First-principles data

formula	space group	case	functional	remark	result	observed
As₂Ga₃In₃N₄	P3m1	-	GGA-PBEsol	-	N(E) within ~0.4 eV of E_F 0.171 states/eV per atom	-
BaPdIn	P-62m	(10-10) surface, 6.7 Å film	r²SCAN	doubtful	N(E) within ~0.2 eV of E_F 0.569 states/eV per atom	-
BiGa₄PSb₂	P4̄2m	-	r²SCAN	-	volume 27 Å3/atom	-
Mo₃Si₄Tb₂ (010) surface	P2₁/c	slab thickness = 3.4 Å	GGA-PBEsol	-	specific surface energy 2.2 J/m2	-
BaGa3	P63/mmc	(10-11) surface, 3.6 Å film	r2SCAN+D3(BJ)	-	ionization potential 3.9 eV	-
CuZr₈	I4/mmm	-	PET-MAD-S 1.6 (machine-learned potential)	doubtful: it relaxed to a cell whose proportions differ from the given one's by over 8%	C44 34.98 GPa; ν_H 0.375; longitudinal sound speed in the polycrystalline material 4.059 km s⁻¹; polycrystalline transverse sound velocity 1.815 km s⁻¹; elastic Debye temperature θ_D 218.5 K	-
ordered Ga₀.₈Al₀.₂Sb (100) surface	I4̄m2	slab thickness = 6.5 Å	HISS	-	theoretical lowest direct bandgap 1.033 eV	Ga0.8Al0.2Sb (alloy, F-43m): band gap = 0.94 eV (300 K, cast ingot, p-type 8.6e17 to 2.8e18 cm-3, optical)
AgAuIn₂O₄	P2/m	-	LDA	-	theoretical band gap 0.3 eV	-